Simulation summary

formula  symmetry  method  theoretical band gap [eV]
HfTiSi  P4/nmm, tetragonal  DFT-HSE06  0.00